DFT results

Crystal & Case & Functional & Remark & Adsorbate-modified work function [eV] \\
\hline
bare, distorted (100) surface of cubic TaN & intact adsorbed BCl3, areal coverage of 0.65 per square nanometer & r2SCAN on r2SCAN+rVV10 geometries & the thin slab distorts; the surface is metastable, as it has a lower form; a bond of the surface opens & 3.69 \\
Ir(111)-(2×2) with 0.25 ML of O in fcc sites & intact adsorbed InCl3, areal coverage of 0.98 per square nanometer & r2SCAN on r2SCAN+rVV10 geometries & partly dissociated, with a bond stretched by over 18% & 6.27 \\
bare Rh(111) slab & reacted GaCl3 (split into ClGa (on Rh) and 2 × Cl (on Rh)), areal coverage of 1.01 per square nanometer & r2SCAN on r2SCAN+rVV10 geometries & other products may be lower & 5.47 \\
bare Pt(111) slab & adsorbed product of the step W(CO)6 → W(CO)5* + CO*, areal coverage of 0.94 per square nanometer & r2SCAN on r2SCAN+rVV10 geometries & the program warned about the relaxation's electronic state; the product may have lower forms & 5.92 \\
bare Co(0001) slab & reacted AlHMe2 (split into CH3Al (on Co), H (on Co) and CH3 (on Co)), areal coverage of 1.19 per square nanometer & r2SCAN on r2SCAN+rVV10 geometries & other products may be lower & 4.26 \\
bare NiSi(010), in the setting Pnma, whose b is the shortest axis & intact adsorbed CF3, coverage 0.89 per nm² & r2SCAN on r2SCAN+rVV10 geometries & the thin slab distorts; the surface is metastable, as it has a lower form; at best metastable, as a reacted form is lower & 5.09 \\